Simulation summary

| Crystal | Space group | System | Method | Substitution energy [eV] |
|---|---|---|---|---|
| tetragonal BaAu2Ga2 | I4/mmm | palladium on the gold site, 1-in-10 replacement | PET-OMAD-S (machine-learned potential) | -0.10 |
| orthorhombic InBr2 | Pnna | gallium on the indium site (4-fold site), 1-in-16 replacement | GGA-PBEsol | -0.20 |